When NbN [Fm-3m] (under uniaxial strain perpendicular to (110), in-plane lattice parameters fixed) is calculated with r²SCAN (remark: in r2SCAN the structure is unstable, or nearly so, even before it's strained), the length of the most stretched Nb–N bond at 0% tensile strain is 2.206 Å, the length of the most stretched Nb–N bond at 1.2% tensile strain is 2.219 Å, the length of the most stretched Nb–N bond at 3% tensile strain is 2.239 Å, the length of the most stretched Nb–N bond at 6% tensile strain is 2.273 Å, the length of the most stretched Nb–N bond at 9% tensile strain is 2.307 Å and the length of the most stretched Nb–N bond at 12% tensile strain is 2.342 Å.